| compound | system | theory | remark | change in ideal tensile strength relative to the perfect crystal pulled the same way in its primitive cell [%] |
|---|---|---|---|---|
| (101)[010] symmetric tilt grain boundary in C11b MoSi2 | pulled along its normal at 0 K with the lateral lattice held, 30-site bicrystal 3.2 Å across at its narrowest with boundaries 15 Å apart | DFT (PBEsol) | not checked against measurements; too small to tell from the scatter between runs | -8.7 |